Computed values

* amorphous SiO2 with a methylated surface, used as a model of SiOCH, having 2.8 Si-CH3 and 1.4 OH per square nanometer, reaction C4H12NSi* + H2 → C4H13NSi + H* at a full inhibitor layer of bis(dimethylamino)dimethylsilane (bound by SiMe2(NMe2)2 + H* → SiC4H12N* + C2H7N; 0.7 per nm²), 1.45 nm² cell: rev-vdW-DF2//r2SCAN+rVV10 (remark: r2SCAN+rVV10 missed its lab check on layers' densities and losses; one patch of a glass that a learned potential made; the slab may have a lower form) activation barrier (from the adsorbed state) 2.45 eV, transition-state energy (relative to the separated reactants) 2.39 eV, reaction energy (from the separated reactants to the adsorbed products) 1.00 eV, reaction energy (from the separated reactants to the separated products) 1.53 eV, desorption energy of the gaseous product 0.53 eV
* otherwise H-passivated Si(110) surface, reaction SnCl2(g) → SnCl2* (addition to dangling bonds; the Sn atom bridges the two sites) at two bonded surface atoms (bare Si and bare Si), 1.25 nm² cell: HSE06-D3(BJ)//r2SCAN+rVV10 with a CCSD(T) cluster correction (remark: r2SCAN+rVV10 missed its lab check on barriers; a barrierless path may exist; a lower path may exist) activation barrier (from the adsorbed state) 0.22 eV, transition-state energy (relative to the separated reactants) -0.77 eV, reverse barrier 0.41 eV
* Si0.5Ge0.5(100), with OH on each dimer's Si and H on its Ge, on alternate sides of the row, etch step (*Ge)(*GeH)(*Si)Si(OH) + H2O(g) → (*Ge)(*Si)Si(OH)2 + *GeH2 (H2O breaking the Si-Ge dimer bond), at the Si that starts bonded to O at 1.66, Si at 2.36, Ge at 2.40 and Ge at 2.46 Å, whose 2.46 Å bond breaks, 1.22 nm² cell: rev-vdW-DF2//r2SCAN+rVV10 (remark: r2SCAN+rVV10 missed its lab check on barriers; one random arrangement of the alloy) activation barrier (from the adsorbed state) 1.32 eV, transition-state energy (relative to the separated reactants) 0.68 eV, reverse barrier 1.57 eV